Calculations on gaseous MoCl5(NHtBu) (name: (tert-butylamido)pentachloromolybdenum) with binary-encounter-Bethe (BEB) theory on G0W0 levels//ωB97X-D3(BJ) (remark: not checked against measurements) yield an electron-impact ionization rate coefficient (Maxwellian electrons, kT = 2 eV) of 8e-16 m³/s, an electron-impact ionization rate coefficient (Maxwellian electrons, kT = 3 eV) of 7.2e-15 m³/s, an electron-impact ionization rate coefficient (Maxwellian electrons, kT = 5 eV) of 4.9e-14 m³/s and an electron-impact ionization rate coefficient (Maxwellian electrons, kT = 10 eV) of 2.6e-13 m³/s. Calculations on gaseous Y(NH2)(OEt)2 (name: amidodiethoxoyttrium) with binary-encounter-Bethe (BEB) theory on Hartree-Fock orbitals with an ωB97M-V threshold (remark: not checked against measurements) yield an electron-impact ionization rate coefficient (Maxwellian electrons, kT = 2 eV) of 4.9e-16 m³/s, an electron-impact ionization rate coefficient (Maxwellian electrons, kT = 3 eV) of 3.8e-15 m³/s, an electron-impact ionization rate coefficient (Maxwellian electrons, kT = 5 eV) of 2.5e-14 m³/s and an electron-impact ionization rate coefficient (Maxwellian electrons, kT = 10 eV) of 1.3e-13 m³/s. Calculations on gaseous InF3(py) (name: trifluoro(pyridine)indium) with binary-encounter-Bethe (BEB) theory on G0W0 levels//ωB97X-D3(BJ) (remark: not checked against measurements) yield an electron-impact ionization rate coefficient (Maxwellian electrons, kT = 2 eV) of 1.8e-16 m³/s, an electron-impact ionization rate coefficient (Maxwellian electrons, kT = 3 eV) of 2e-15 m³/s, an electron-impact ionization rate coefficient (Maxwellian electrons, kT = 5 eV) of 1.7e-14 m³/s and an electron-impact ionization rate coefficient (Maxwellian electrons, kT = 10 eV) of 1.1e-13 m³/s. Calculations on gaseous AlMe2(hmds) (name: (bis(trimethylsilyl)amido)dimethylaluminium) with binary-encounter-Bethe (BEB) theory on G0W0 levels//ωB97X-D3(BJ) (remark: not checked against measurements) yield an electron-impact ionization rate coefficient (Maxwellian electrons, kT = 2 eV) of 9e-16 m³/s, an electron-impact ionization rate coefficient (Maxwellian electrons, kT = 3 eV) of 7.6e-15 m³/s, an electron-impact ionization rate coefficient (Maxwellian electrons, kT = 5 eV) of 5.2e-14 m³/s and an electron-impact ionization rate coefficient (Maxwellian electrons, kT = 10 eV) of 2.7e-13 m³/s. With binary-encounter-Bethe (BEB) theory on G0W0 levels//ωB97X-D3(BJ), we obtain for gaseous BMe2(hfac) (name: (hexafluoroacetylacetonato)dimethylborane) (remark: not checked against measurements) an electron-impact ionization rate coefficient (Maxwellian electrons, kT = 2 eV) of 2.3e-16 m³/s, an electron-impact ionization rate coefficient (Maxwellian electrons, kT = 3 eV) of 2.4e-15 m³/s, an electron-impact ionization rate coefficient (Maxwellian electrons, kT = 5 eV) of 2e-14 m³/s and an electron-impact ionization rate coefficient (Maxwellian electrons, kT = 10 eV) of 1.3e-13 m³/s. With binary-encounter-Bethe (BEB) theory on G0W0 levels//ωB97X-D3(BJ), we obtain for gaseous GeBrI (name: bromoiodogermylene) (remark: not checked against measurements) an electron-impact ionization rate coefficient (Maxwellian electrons, kT = 2 eV) of 7.4e-16 m³/s, an electron-impact ionization rate coefficient (Maxwellian electrons, kT = 3 eV) of 5.3e-15 m³/s, an electron-impact ionization rate coefficient (Maxwellian electrons, kT = 5 eV) of 3e-14 m³/s and an electron-impact ionization rate coefficient (Maxwellian electrons, kT = 10 eV) of 1.3e-13 m³/s. Calculations on gaseous Ru(iPrCp) (name: (isopropylcyclopentadienyl)ruthenium) with binary-encounter-Bethe (BEB) theory on G0W0 levels//ωB97X-D3(BJ) (remark: not checked against measurements) yield an electron-impact ionization rate coefficient (Maxwellian electrons, kT = 2 eV) of 3.4e-15 m³/s, an electron-impact ionization rate coefficient (Maxwellian electrons, kT = 3 eV) of 1.6e-14 m³/s, an electron-impact ionization rate coefficient (Maxwellian electrons, kT = 5 eV) of 6.6e-14 m³/s and an electron-impact ionization rate coefficient (Maxwellian electrons, kT = 10 eV) of 2.6e-13 m³/s. With binary-encounter-Bethe (BEB) theory on G0W0 levels//ωB97X-D3(BJ), we obtain for gaseous Co(O2CH) (name: (formato)cobalt) (remark: not checked against measurements) an electron-impact ionization rate coefficient (Maxwellian electrons, kT = 2 eV) of 3.8e-16 m³/s, an electron-impact ionization rate coefficient (Maxwellian electrons, kT = 3 eV) of 2.5e-15 m³/s, an electron-impact ionization rate coefficient (Maxwellian electrons, kT = 5 eV) of 1.4e-14 m³/s and an electron-impact ionization rate coefficient (Maxwellian electrons, kT = 10 eV) of 6.6e-14 m³/s. Calculations on gaseous In(NHMe)3 (name: tris(methylamido)indium) with binary-encounter-Bethe (BEB) theory on G0W0 levels//ωB97X-D3(BJ) (remark: not checked against measurements) yield an electron-impact ionization rate coefficient (Maxwellian electrons, kT = 2 eV) of 9.5e-16 m³/s, an electron-impact ionization rate coefficient (Maxwellian electrons, kT = 3 eV) of 6.1e-15 m³/s, an electron-impact ionization rate coefficient (Maxwellian electrons, kT = 5 eV) of 3.4e-14 m³/s and an electron-impact ionization rate coefficient (Maxwellian electrons, kT = 10 eV) of 1.6e-13 m³/s. With binary-encounter-Bethe (BEB) theory on G0W0 levels//ωB97X-D3(BJ), we obtain for gaseous Ga(acac)3 (name: tris(acetylacetonato)gallium) (remark: not checked against measurements) an electron-impact ionization rate coefficient (Maxwellian electrons, kT = 2 eV) of 1.5e-15 m³/s, an electron-impact ionization rate coefficient (Maxwellian electrons, kT = 3 eV) of 1.1e-14 m³/s, an electron-impact ionization rate coefficient (Maxwellian electrons, kT = 5 eV) of 6.6e-14 m³/s and an electron-impact ionization rate coefficient (Maxwellian electrons, kT = 10 eV) of 3.4e-13 m³/s. With binary-encounter-Bethe (BEB) theory on G0W0 levels//ωB97X-D3(BJ), we obtain for gaseous SiMe3(OtBu) (name: (tert-butoxy)trimethylsilane) (remark: not checked against measurements) an electron-impact ionization rate coefficient (Maxwellian electrons, kT = 2 eV) of 4.3e-16 m³/s, an electron-impact ionization rate coefficient (Maxwellian electrons, kT = 3 eV) of 4.2e-15 m³/s, an electron-impact ionization rate coefficient (Maxwellian electrons, kT = 5 eV) of 3.1e-14 m³/s and an electron-impact ionization rate coefficient (Maxwellian electrons, kT = 10 eV) of 1.7e-13 m³/s. With binary-encounter-Bethe (BEB) theory on G0W0 levels//ωB97X-D3(BJ), we obtain for gaseous nPr (name: propyl radical) (remark: not checked against measurements) an electron-impact ionization rate coefficient (Maxwellian electrons, kT = 2 eV) of 2.3e-16 m³/s, an electron-impact ionization rate coefficient (Maxwellian electrons, kT = 3 eV) of 1.7e-15 m³/s, an electron-impact ionization rate coefficient (Maxwellian electrons, kT = 5 eV) of 1.1e-14 m³/s and an electron-impact ionization rate coefficient (Maxwellian electrons, kT = 10 eV) of 6e-14 m³/s. With binary-encounter-Bethe (BEB) theory on G0W0 levels//ωB97X-D3(BJ), we obtain for gaseous Nb(NtBu)F3 (name: (tert-butylimido)trifluoroniobium) (remark: not checked against measurements) an electron-impact ionization rate coefficient (Maxwellian electrons, kT = 2 eV) of 2.5e-16 m³/s, an electron-impact ionization rate coefficient (Maxwellian electrons, kT = 3 eV) of 2.5e-15 m³/s, an electron-impact ionization rate coefficient (Maxwellian electrons, kT = 5 eV) of 2e-14 m³/s and an electron-impact ionization rate coefficient (Maxwellian electrons, kT = 10 eV) of 1.2e-13 m³/s. Calculations on gaseous GaH2(OtBu) (name: (tert-butoxo)dihydridogallium) with binary-encounter-Bethe (BEB) theory on G0W0 levels//ωB97X-D3(BJ) (remark: not checked against measurements) yield an electron-impact ionization rate coefficient (Maxwellian electrons, kT = 2 eV) of 3e-16 m³/s, an electron-impact ionization rate coefficient (Maxwellian electrons, kT = 3 eV) of 2.8e-15 m³/s, an electron-impact ionization rate coefficient (Maxwellian electrons, kT = 5 eV) of 2e-14 m³/s and an electron-impact ionization rate coefficient (Maxwellian electrons, kT = 10 eV) of 1.1e-13 m³/s. Calculations on gaseous PEt3 (name: triethylphosphine) with binary-encounter-Bethe (BEB) theory on G0W0 levels//ωB97X-D3(BJ) (remark: not checked against measurements) yield an electron-impact ionization rate coefficient (Maxwellian electrons, kT = 2 eV) of 7e-16 m³/s, an electron-impact ionization rate coefficient (Maxwellian electrons, kT = 3 eV) of 5.1e-15 m³/s, an electron-impact ionization rate coefficient (Maxwellian electrons, kT = 5 eV) of 3.2e-14 m³/s and an electron-impact ionization rate coefficient (Maxwellian electrons, kT = 10 eV) of 1.6e-13 m³/s. With binary-encounter-Bethe (BEB) theory on G0W0 levels//ωB97X-D3(BJ), we obtain for gaseous SeCl4 (name: selenium tetrachloride) (remark: not checked against measurements) an electron-impact ionization rate coefficient (Maxwellian electrons, kT = 2 eV) of 3.9e-16 m³/s, an electron-impact ionization rate coefficient (Maxwellian electrons, kT = 3 eV) of 3.6e-15 m³/s, an electron-impact ionization rate coefficient (Maxwellian electrons, kT = 5 eV) of 2.5e-14 m³/s and an electron-impact ionization rate coefficient (Maxwellian electrons, kT = 10 eV) of 1.3e-13 m³/s. Calculations on gaseous CHFI (name: fluoroiodomethyl radical) with binary-encounter-Bethe (BEB) theory on G0W0 levels//ωB97X-D3(BJ) (remark: not checked against measurements) yield an electron-impact ionization rate coefficient (Maxwellian electrons, kT = 2 eV) of 3.3e-16 m³/s, an electron-impact ionization rate coefficient (Maxwellian electrons, kT = 3 eV) of 2.4e-15 m³/s, an electron-impact ionization rate coefficient (Maxwellian electrons, kT = 5 eV) of 1.4e-14 m³/s and an electron-impact ionization rate coefficient (Maxwellian electrons, kT = 10 eV) of 6.5e-14 m³/s. With binary-encounter-Bethe (BEB) theory on G0W0 levels//ωB97X-D3(BJ), we obtain for gaseous Co(NH2)(iPr-amd) (name: amido(N,N'-diisopropylacetamidinato)cobalt) (remark: not checked against measurements) an electron-impact ionization rate coefficient (Maxwellian electrons, kT = 2 eV) of 1.1e-15 m³/s, an electron-impact ionization rate coefficient (Maxwellian electrons, kT = 3 eV) of 7.6e-15 m³/s, an electron-impact ionization rate coefficient (Maxwellian electrons, kT = 5 eV) of 4.5e-14 m³/s and an electron-impact ionization rate coefficient (Maxwellian electrons, kT = 10 eV) of 2.3e-13 m³/s. Calculations on gaseous Mo(NCMe)2 (name: bis(acetonitrile)molybdenum) with binary-encounter-Bethe (BEB) theory on Hartree-Fock orbitals with an ωB97M-V threshold (remark: not checked against measurements) yield an electron-impact ionization rate coefficient (Maxwellian electrons, kT = 2 eV) of 7e-16 m³/s, an electron-impact ionization rate coefficient (Maxwellian electrons, kT = 3 eV) of 4.5e-15 m³/s, an electron-impact ionization rate coefficient (Maxwellian electrons, kT = 5 eV) of 2.5e-14 m³/s and an electron-impact ionization rate coefficient (Maxwellian electrons, kT = 10 eV) of 1.2e-13 m³/s. With binary-encounter-Bethe (BEB) theory on G0W0 levels//ωB97X-D3(BJ), we obtain for gaseous BMe2(Me-amd) (name: (N,N'-dimethylacetamidinato)dimethylborane) (remark: not checked against measurements) an electron-impact ionization rate coefficient (Maxwellian electrons, kT = 2 eV) of 6.8e-16 m³/s, an electron-impact ionization rate coefficient (Maxwellian electrons, kT = 3 eV) of 5.2e-15 m³/s, an electron-impact ionization rate coefficient (Maxwellian electrons, kT = 5 eV) of 3.3e-14 m³/s and an electron-impact ionization rate coefficient (Maxwellian electrons, kT = 10 eV) of 1.7e-13 m³/s. With binary-encounter-Bethe (BEB) theory on G0W0 levels//ωB97X-D3(BJ), we obtain for gaseous YS (name: yttrium monosulfide) (remark: not checked against measurements) an electron-impact ionization rate coefficient (Maxwellian electrons, kT = 2 eV) of 2.3e-15 m³/s, an electron-impact ionization rate coefficient (Maxwellian electrons, kT = 3 eV) of 1.1e-14 m³/s, an electron-impact ionization rate coefficient (Maxwellian electrons, kT = 5 eV) of 4.2e-14 m³/s and an electron-impact ionization rate coefficient (Maxwellian electrons, kT = 10 eV) of 1.4e-13 m³/s. With binary-encounter-Bethe (BEB) theory on Hartree-Fock orbitals with an ωB97M-V threshold, we obtain for gaseous Co(acac)(C4H6) (name: (acetylacetonato)(butadiene)cobalt) (remark: not checked against measurements; spin-contaminated) an electron-impact ionization rate coefficient (Maxwellian electrons, kT = 2 eV) of 1e-15 m³/s, an electron-impact ionization rate coefficient (Maxwellian electrons, kT = 3 eV) of 6.1e-15 m³/s, an electron-impact ionization rate coefficient (Maxwellian electrons, kT = 5 eV) of 3.3e-14 m³/s and an electron-impact ionization rate coefficient (Maxwellian electrons, kT = 10 eV) of 1.7e-13 m³/s. Calculations on gaseous TiCl(OMe)2 (name: chlorodimethoxotitanium) with binary-encounter-Bethe (BEB) theory on Hartree-Fock orbitals with an ωB97M-V threshold (remark: not checked against measurements) yield an electron-impact ionization rate coefficient (Maxwellian electrons, kT = 2 eV) of 3e-16 m³/s, an electron-impact ionization rate coefficient (Maxwellian electrons, kT = 3 eV) of 2.4e-15 m³/s, an electron-impact ionization rate coefficient (Maxwellian electrons, kT = 5 eV) of 1.7e-14 m³/s and an electron-impact ionization rate coefficient (Maxwellian electrons, kT = 10 eV) of 9.3e-14 m³/s. Calculations on gaseous CH3 (name: methyl radical) with binary-encounter-Bethe (BEB) theory on G0W0 levels//ωB97X-D3(BJ) (remark: not checked against measurements) yield an electron-impact ionization rate coefficient (Maxwellian electrons, kT = 2 eV) of 7.9e-17 m³/s, an electron-impact ionization rate coefficient (Maxwellian electrons, kT = 3 eV) of 6.2e-16 m³/s, an electron-impact ionization rate coefficient (Maxwellian electrons, kT = 5 eV) of 4.1e-15 m³/s and an electron-impact ionization rate coefficient (Maxwellian electrons, kT = 10 eV) of 2.2e-14 m³/s. With binary-encounter-Bethe (BEB) theory on G0W0 levels//ωB97X-D3(BJ), we obtain for gaseous SiH2(SMe2) (name: (dimethyl sulfide)dihydridosilicon) (remark: not checked against measurements) an electron-impact ionization rate coefficient (Maxwellian electrons, kT = 2 eV) of 1.1e-15 m³/s, an electron-impact ionization rate coefficient (Maxwellian electrons, kT = 3 eV) of 6.3e-15 m³/s, an electron-impact ionization rate coefficient (Maxwellian electrons, kT = 5 eV) of 3.1e-14 m³/s and an electron-impact ionization rate coefficient (Maxwellian electrons, kT = 10 eV) of 1.3e-13 m³/s. Calculations on gaseous GaMe(NH2)2 (name: diamido(methyl)gallium) with binary-encounter-Bethe (BEB) theory on G0W0 levels//ωB97X-D3(BJ) (remark: not checked against measurements) yield an electron-impact ionization rate coefficient (Maxwellian electrons, kT = 2 eV) of 3.8e-16 m³/s, an electron-impact ionization rate coefficient (Maxwellian electrons, kT = 3 eV) of 2.8e-15 m³/s, an electron-impact ionization rate coefficient (Maxwellian electrons, kT = 5 eV) of 1.7e-14 m³/s and an electron-impact ionization rate coefficient (Maxwellian electrons, kT = 10 eV) of 8.5e-14 m³/s. Calculations on gaseous dmbd (name: 2,3-dimethyl-1,3-butadiene) with binary-encounter-Bethe (BEB) theory on G0W0 levels//ωB97X-D3(BJ) (remark: not checked against measurements) yield an electron-impact ionization rate coefficient (Maxwellian electrons, kT = 2 eV) of 4.3e-16 m³/s, an electron-impact ionization rate coefficient (Maxwellian electrons, kT = 3 eV) of 3.3e-15 m³/s, an electron-impact ionization rate coefficient (Maxwellian electrons, kT = 5 eV) of 2.1e-14 m³/s and an electron-impact ionization rate coefficient (Maxwellian electrons, kT = 10 eV) of 1.1e-13 m³/s. Calculations on gaseous Cu(OAc)2 (name: bis(acetato)copper) with binary-encounter-Bethe (BEB) theory on G0W0 levels//ωB97X-D3(BJ) (remark: not checked against measurements) yield an electron-impact ionization rate coefficient (Maxwellian electrons, kT = 2 eV) of 2e-16 m³/s, an electron-impact ionization rate coefficient (Maxwellian electrons, kT = 3 eV) of 2.1e-15 m³/s, an electron-impact ionization rate coefficient (Maxwellian electrons, kT = 5 eV) of 1.6e-14 m³/s and an electron-impact ionization rate coefficient (Maxwellian electrons, kT = 10 eV) of 1e-13 m³/s. Calculations on gaseous ScOBr (name: bromooxoscandium) with binary-encounter-Bethe (BEB) theory on G0W0 levels//ωB97X-D3(BJ) (remark: not checked against measurements) yield an electron-impact ionization rate coefficient (Maxwellian electrons, kT = 2 eV) of 4.2e-16 m³/s, an electron-impact ionization rate coefficient (Maxwellian electrons, kT = 3 eV) of 3.2e-15 m³/s, an electron-impact ionization rate coefficient (Maxwellian electrons, kT = 5 eV) of 1.9e-14 m³/s and an electron-impact ionization rate coefficient (Maxwellian electrons, kT = 10 eV) of 8.4e-14 m³/s. With binary-encounter-Bethe (BEB) theory on G0W0 levels//ωB97X-D3(BJ), we obtain for gaseous Ta(NtBu)(NEt2)2 (name: (tert-butylimido)bis(diethylamido)tantalum) (remark: not checked against measurements) an electron-impact ionization rate coefficient (Maxwellian electrons, kT = 2 eV) of 2.5e-15 m³/s, an electron-impact ionization rate coefficient (Maxwellian electrons, kT = 3 eV) of 1.5e-14 m³/s, an electron-impact ionization rate coefficient (Maxwellian electrons, kT = 5 eV) of 7.9e-14 m³/s and an electron-impact ionization rate coefficient (Maxwellian electrons, kT = 10 eV) of 3.7e-13 m³/s. Calculations on gaseous Mn(SiH3)(CO)4 (name: tetracarbonyl(silyl)manganese) with binary-encounter-Bethe (BEB) theory on G0W0 levels//ωB97X-D3(BJ) (remark: not checked against measurements) yield an electron-impact ionization rate coefficient (Maxwellian electrons, kT = 2 eV) of 5.3e-16 m³/s, an electron-impact ionization rate coefficient (Maxwellian electrons, kT = 3 eV) of 3.9e-15 m³/s, an electron-impact ionization rate coefficient (Maxwellian electrons, kT = 5 eV) of 2.4e-14 m³/s and an electron-impact ionization rate coefficient (Maxwellian electrons, kT = 10 eV) of 1.3e-13 m³/s. Calculations on gaseous NbF5(OH2) (name: aquapentafluoroniobium) with binary-encounter-Bethe (BEB) theory on G0W0 levels//ωB97X-D3(BJ) (remark: not checked against measurements) yield an electron-impact ionization rate coefficient (Maxwellian electrons, kT = 2 eV) of 3.4e-17 m³/s, an electron-impact ionization rate coefficient (Maxwellian electrons, kT = 3 eV) of 5.8e-16 m³/s, an electron-impact ionization rate coefficient (Maxwellian electrons, kT = 5 eV) of 6.6e-15 m³/s and an electron-impact ionization rate coefficient (Maxwellian electrons, kT = 10 eV) of 5.2e-14 m³/s.